Calculated properties

CoSi₂/Si (type A, 2/3 B in plane 2, doping 2 × 10²⁰ cm⁻³) by DFT (PBE) → work of separation (WoS) 2.75 J m⁻²
TiN electrode on a bilayer dielectric of 1.2-nm-thick HfO₂ and 0.4-nm-thick SiO₂ with 2 carbon and 1 nitrogen atoms in the oxygen plane by DFT (PBEsol) → work of separation (WoS) 8.67 J m⁻²
WC on 2.6 nm HfO2 and 0.5 nm SiO2, cap plane with 1 Y, oxygen plane with 2 C by DFT (PBE) → work of separation (WoS) 6.98 J m⁻²
TiC electrode on a dielectric bilayer of 1.8 nm HfO₂ and 0.4 nm SiO₂ with 1 aluminum, 1 nitrogen and 4 hafnium atoms in the capping, oxygen and contact planes respectively by DFT (PBE) → work of separation (WoS) 5.43 J m⁻²